Simulation summary

DFT (PBEsol) run on TaSi2 (space group No. 151), Sb_Si defect, 1 in every 18 substituted finished: substitution energy = 1.84 eV
DFT (PBE) run on ordered Si0.5Ge0.5O2 (space group No. 113), (100) surface, slab thickness = 6.5 Å finished: IP = 8.44 eV
mBJ run on ordered KTa0.5Nb0.5O3 (space group No. 225), Ba_K defect, 1 in every 8 substituted finished: theoretical largest energy gap near the Fermi level = 2.898 eV, theoretical HOMO-LUMO energy gap ΔE_HL = 0.000 eV; vs lab value: undoped KTa0.5Nb0.5O3 (alloy): band gap 3.6 eV
DFT (PBE) run on ordered Ga0.8Al0.2Sb (space group No. 160), (11-20) surface, slab thickness = 8.8 Å finished: conduction band minimum below the vacuum level = 3.99 eV
DFT (PBE) run on PdSe2 (space group Pa-3), (100) surface, 6.2 Å film finished: mean density of states in a window of roughly ±0.2 eV centred on E_F = 0.241 states/eV per atom
DFT (r2SCAN) run on SrFe2As2 (space group No. 139), (101) surface, slab thickness = 11.3 Å finished: net magnetization = 1.07 μ_B/atom
DFT (PBE) run on L10 FePt, (110) surface, slab thickness = 5.7 Å finished: net magnetization = 1.74 μ_B/atom
rSCAN run on ordered Ge0.125Si0.875 (space group No. 6), As_Ge defect, 1 in every 4 substituted finished: theoretical largest energy gap near the Fermi level = 0.441 eV, theoretical HOMO-LUMO energy gap ΔE_HL = 0.000 eV
PET-OMAD-S+D3(BJ) (machine-learned potential) run on Cd2HgTe3 (space group No. 119) finished: mean atomic volume = 33.1 A^3/atom
DFT-LDA run on SnSi2CGe2 (space group No. 44), (100) surface, slab thickness = 5.4 Å finished: surface formation energy = 0.92 J/m2
DFT (PBEsol) run on ordered ZnTe0.75Se0.25 (space group No. 215) finished: mean atomic volume = 26.5 A^3/atom
DFT (PBEsol) run on tetragonal WSi2 (space group No. 139) finished: mean density of states in a window of roughly ±0.2 eV centred on E_F = 0.086 states/eV per atom
DFT (PBEsol) run on ordered Ga0.5AlIn0.5O3 (space group No. 146) finished: mean atomic volume = 9.8 A^3/atom
DFT (PBEsol) run on Ba2TaSnO6 (space group No. 225) finished: polycrystalline shear wave velocity = 3.009 km/s, Debye temperature (elastic) = 406.1 K
MACE-MPA-0 (machine-learned potential) run on rutile SnO2 (space group No. 136) finished: formation enthalpy = -1.82 eV per atom; vs lab value: formation enthalpy -577.63 kJ/mol (tetragonal, 298 K)
DFT (PBE) run on Ge11Si (space group P1), neutral Ge vacancy (site 11 of 11), 24-atom cell, Si-rich (remark: doubtful) finished: formation enthalpy = 2.18 eV